Ti (P6_3/mmc), sodium diffusing by the vacancy mechanism, substitutional on the Ti site, paired with V_Ti by DFT (r2SCAN) (remark: this method missed its lab check on differences between solutes; a structure wasn't relaxed in its final electronic state) -> diffusion activation energy at the equilibrium vacancy concentration 2.63 eV, Q at fixed vacancy concentration 0.29 eV